DFT results

Q: What does r2SCAN+rVV10 give for the (10-10) surface plane of K2Ga4O7 in P-31m?
A: The semi-local DFT electron affinity (EA) is 1.56 eV and the semi-local DFT ionization potential (IP) is 5.42 eV.